Calculated properties

NiAgCu2 (R3m), (11-20) surface, 3.9 Å film by PBEsol -> work function φ 4.52 eV